DFT results

According to GGA-PBEsol, monoclinic NaInI2O6 (No. 7) (-1.5% biaxial strain in the (001) plane) (remark: doubtful) has a hole mass (harmonic mean over directions) of 1.309 m_e.

According to PET-MAD-S 1.6 (machine-learned potential), trigonal NbSiCSn (No. 156) has a lowest optical phonon at the zone centre (negative if imaginary) of 64.74 cm⁻¹.

At the GGA-PBEsol level, a sheet of MgH2O2 shows an electron affinity of 1.20 eV.

At the r2SCAN+rVV10 level, hexagonal CrWN2 (No. 187) shows a net moment of 0.43 μB/atom.

According to GGA-PBEsol, LaLuAl2O6 (P4/mmm) (at 4.5 GPa) has a volume of 10.0 Å³/atom.

According to GGA-PBEsol, monoclinic MgZnSi2N4 (No. 4) has a volume of 10.5 Å³/atom.

At the rVV10 level, trigonal WSnSe2Te2 (No. 156) shows an energy of formation of -0.06 eV/atom.

According to GGA-PBE, cubic MnLi (No. 221) has an energy of formation of 0.46 eV/atom.

At the GGA-PBE level, scheelite-type NaReO4 shows a mean electron mass of 3.06 m_e.

At the PBE+D3 level, trigonal MgHgZn2S4 (No. 156) (-2.4% biaxial strain in the (0001) plane) shows a calculated band gap of 0.86 eV.

At the PBE+D3 level, orthorhombic Cd3HgSe2Te2 (No. 25) shows a shear modulus (Hill average) of 11.93 GPa, a Young's modulus (Hill average) of 32.89 GPa, a Poisson's ratio (Hill average) of 0.378, a longitudinal speed of sound in a polycrystal of 3.157 km/s and a transverse speed of sound in a polycrystal of 1.398 km/s.

At the GGA-PBEsol level, Fe2P-type MnFeP shows a calculated band gap of 0.00 eV.

According to rev-vdW-DF2, tetragonal ordered Mg0.5Zn0.5Cl2 (No. 115) (+2% uniaxial strain along [110]) has a calculated smallest direct gap of 3.946 eV.

At the HSE03 level, a sheet of SnS shows a calculated band gap of 1.74 eV.

According to SevenNet-l3i5 (machine-learned potential), cubic NaBaZrTaO6 (No. 216) has a shear modulus (Hill average) of 81.58 GPa, a Young's modulus (Hill average) of 210.2 GPa, an elastic constant C11 of 333.0 GPa, an elastic constant C12 of 82.14 GPa, an elastic constant C44 of 60.74 GPa and a Poisson's ratio (Hill average) of 0.289.

According to PBE0, rhombohedral ordered PbS0.75Se0.25 (No. 166) (-2% biaxial strain in the (0001) plane) has a calculated smallest direct gap of 1.154 eV.

According to r²SCAN, cubic VNiSi (No. 216) has a lowest optical phonon at the zone centre (negative if imaginary) of 273.6 cm⁻¹.

At the PBE0@PBE level, monoclinic ordered Sn0.25Si0.75O2 (No. 10) (+1.6% biaxial strain in the (001) plane) shows a calculated band gap of 5.57 eV.

At the DFT-LDA level, orthorhombic Sn2AsF (No. 31) shows a volume of 24.0 Å³/atom.

According to PET-OMAD-S (machine-learned potential), In5GaP6 (P31m) has an elastic constant C44 of 27.19 GPa, a Poisson's ratio (Hill average) of 0.294, a Vickers hardness (empirical estimate) of 4.757 GPa, a longitudinal speed of sound in a polycrystal of 4.800 km/s, a transverse speed of sound in a polycrystal of 2.590 km/s and an elastic Debye temperature of 296.6 K.

At the WC level, Ru3IrO8 (Cmmm) shows a density of states within about 0.4 eV of the Fermi level of 0.550 states/eV per atom.

According to GGA-PBE, monoclinic TaNbO5 (No. 6) (-1.5% uniaxial strain along [001]) has a lattice constant a of 3.881 Å, a lattice constant b of 3.877 Å, a lattice constant c of 6.736 Å, a density of 5.978 g/cm³, a mean distance to the nearest neighbour of 1.929 Å and a shortest distance from Nb to its first shell of neighbours of 1.872 Å.

According to GGA-PBEsol, Pt has an elastic constant C44 of 84.53 GPa, a Poisson's ratio (Hill average) of 0.388, a longitudinal speed of sound in a polycrystal of 4.226 km/s, a transverse speed of sound in a polycrystal of 1.808 km/s and an elastic Debye temperature of 246.8 K. In the lab, Pt (Fm-3m) shows a C44 of 76.5 GPa (fcc), a Poisson's ratio of 0.39, a longitudinal speed of sound of 4.15 km/s, a transverse speed of sound of 1730 m/s, or 1.73 km/s (293 K) and a Debye temperature of 225 K (fcc, 298 K).

According to GGA-PBE, monoclinic Mg4AuBi2Sb3 (No. 6) (+2.4% uniaxial strain along [100], other dimensions held) has a density of states within about 0.2 eV of the Fermi level of 0.102 states/eV per atom, an energy relative to the unstrained cell of 2.017 meV/atom and a uniaxial stress, positive in tension of 0.869 GPa.